Computed values

Pt4CdGa4Si3 (No. 160) was studied in revTPSS, where its calculated band gap equals 0.0 eV.